bare monoclinic ZrO2(-111), I atom (bonded to 2 Zr of the surface) of reacted SiH2I2 (split into H2ISi (on O and Zr) and I (on Zr)), coverage 0.75 per nm² / r2SCAN+rVV10 (remark: other products may be lower) / shortest bond length I-Zr (to the surface): 3.02 Å / longest bond length I-Zr (to the surface): 3.31 Å / height above the adsorbate-free surface's top heavy atom: 1.4 Å